Calculated properties

ligand-exchange equilibrium [Hg(NH2OH)(H2O)5]²⁺ + NH2OH ⇌ [Hg(NH2OH)2(H2O)2]²⁺ + 3 H2O in water, ligand, in any protonation state: hydroxylamine by r2SCAN-D4/SMD//B3LYP-D4 with 12 explicit outer waters (remark: the same calculation in ωB97M-V/SMD missed its lab check; the method's mean absolute error on like measurements is 2.9 log units) => log K for binding at 25 °C 5.7
polar orthorhombic hafnium(IV) oxide (Pca21), H(i)–Ta(Hf), charge -1, spin 1/2, about C1 symmetry, nucleus: O with 3 Hf at 2.05 to 2.14 Å and 1 Ta at 2.73 Å, 2.73 Å from the atom with the most spin by HSE (remark: the electron may be partly the host's own) => Fermi contact hyperfine coupling a_iso of ¹⁷O -9.86 MHz, ¹⁷O anisotropic HFCC A_aniso (A∥ = A_iso + 2A_aniso) -0.94 MHz, ¹⁷O nuclear quadrupole coupling e²Qq/h -1.12 MHz, quadrupolar asymmetry parameter η_Q 0.80, net unpaired spin inside the atomic Voronoi polyhedron 0.012 electrons, site-projected net spin of s character (PAW sphere) 0.001 electrons